At the r2SCAN level, the (100) surface of SrCaBiTaO6 in P21 shows an E_vac − E_VBM of 5.74 eV.
According to r2SCAN+U, CoAsO4 in I41md has a net magnetization of 0.00 Bohr magnetons per atom.
According to r2SCAN+rVV10, TaNCl2 in C2/m has a bulk modulus B0 of 30 GPa.
According to r2SCAN+rVV10, LaBi4Ni2O4 in I4/mmm has a V/N of 19.0 Å³ per atom.
According to DD-RSH-CAM with spin-orbit coupling, CuHg2BS4 in I-4 has a calculated difference between the lowest direct and fundamental band gaps (E_dir − Eg) in DD-RSH-CAM of 0.00 eV.
According to r2SCAN, MgZnSiO4 in Pnma has a theoretical density of 4.12 g cm⁻³, a ΔE vs. competing phases of 28 meV/atom and a cohesive energy of the solid of 5.39 eV per atom.
At the r2SCAN level, Ca3LaH9 in P3m1 shows an elastic shear modulus of 35 GPa and a tensile modulus of 85 GPa.
At the r2SCAN level, Ti3Au3C2 in P63/mmc shows a bulk modulus B0 of 170 GPa.
At the r2SCAN level, Ca2PbSnSi2O10 in P21 shows a V/N of 13.4 Å³ per atom.
According to r2SCAN, Fe8Ga in I4/mmm has a net magnetization of 2.32 Bohr magnetons per atom.
At the r2SCANh level, TlCu18In8Ga9O36 in P-3m1 shows a ΔHf of -1.35 eV per atom.
According to r2SCAN+rVV10, the (110) surface of CuCdBeAlTe4 in I-4 has a surface energy γ of 0.50 J m-2.
According to r2SCAN, LiCa2YSeS3 in Pnma has a theoretical density of 3.17 g cm⁻³, a ΔE vs. competing phases of 21 meV/atom and a cohesive energy of the solid of 4.89 eV per atom.
According to HSE06, rock salt calcium oxide in Fm-3m has a calculated direct gap Eg^dir of 5.73 eV. In experiments on it, the smallest direct gap is 6.88 eV (NaCl structure, 2 K, at X).
According to G0W0@r2SCAN (with r2SCAN's spin-orbit coupling added), W3TeSe5 in Cm has a calculated minimum direct band gap (G0W0+SOC) of 1.51 eV and a calculated direct QP gap minus fundamental QP gap (G_0W_0, SOC included) of 0.25 eV.
At the r2SCAN level, the (011) facet of Nb2FeNiSi2 in Pmc21 shows a surface energy γ of 2.68 J m-2.
According to RPBE, the (010) surface of Fe7Cu4Si3 in Cmmm has a DFT-RPBE adsorption energy E_ads of H of -0.19 eV, a CH3 adsorption energy using the revised PBE functional of Hammer, Hansen and Nørskov of 0.36 eV and a ΔE_H* − ΔE_CH3* from RPBE of -0.55 eV.
According to r2SCAN+rVV10, Na2Ta3Ru8In2Sn5 in P4/mmm has a ΔHf of -0.33 eV per atom.
At the r2SCAN level, the (111) facet of Sr3PbGa8S16 in Fddd shows a surface energy γ of 0.55 J m-2.
At the PBEsol level, indium monosulfide in Cm shows an elastic shear modulus of 14 GPa and a tensile modulus of 34 GPa.
According to r2SCAN+rVV10, the (210) facet of radium carbonate in Pnma has a surface energy γ of 0.53 J m-2.
According to r2SCAN, the (105) facet of CaPd2As2 in I4/mmm has a WF of 3.68 eV.
At the r2SCAN level, KW2O5 in Pnma shows a V/N of 13.7 Å³ per atom.
At the r2SCAN+U level, Ca2FeScO6 in P21/c shows an elastic shear modulus of 92 GPa and a tensile modulus of 232 GPa.